Calculated properties

Formula	Case	Method	Remark	ΔE_seg (reference: most stable solute site in bulk Rh, negative = segregation favored) [eV]
Mg diffusion along the coincidence interface of Rh(111) with Si-terminated 3C-SiC(111)	matched at 4:3 surface cells, rotated by 30°, SiC strained by 0.7% and 0.7%	DFT (PBEsol)	the same calculation in r2SCAN missed its lab check; an idealized interface	-0.30